Calculated properties

With HSE06, we obtain for InGaAl2N4 in P-42m a computed band-gap energy of 3.15 eV.

With PBEsol, we obtain for PdNi2 in C2/c (-0.8% isotropic strain within the (010) plane) a computed band-gap energy of 0.00 eV.